First-principles data

| Compound | Case | Method | Remark | Thermodynamic transition level ε(+2/+1) relative to the 4H-SiC valence band maximum [eV] |
|---|---|---|---|---|
| O vacancy near the (11-20)-oriented 4H-SiC/SiO2 interface | 0.6 Å into the amorphous SiO2 from interface 2, at a site bonded to 1 C + 1 Si | HISS | one site in one model; one charge is only metastable; the same calculation in HSE06 missed its lab check | -0.34 |